Compound	Space group	Case	Method	Computed Eg [eV]
Ti4AlSb	C2/m	(110) surface, 13.6 Å film	DFT-HSE06	0.0
NbMo2	I4/mmm	(110) surface plane, 6.7 Å film	HISS	0.0
Na5HCl4	I4/mmm	(100) surface plane, 7.8 Å film	DFT-HSE06	4.4
Ga2Al2Te3Se3	P1	-	DFT (LDA)	0.5